An ordered monolayer of the phosphonic acid C18H39O3P (R-PO(OH)2 → RPO3H* + ½ H2, R = octadecyl) on bare Ir(111) surface (molecules packed at 4.49 per nm², 2 to a cell) was studied in r2SCAN+rVV10 on rev-vdW-DF2 geometries (remark: this kind of calculation missed its lab check; such changes were mostly too negative; a proton has passed between the heads, so the equation gives their average form), where its change in work function on coating equals -2.40 eV.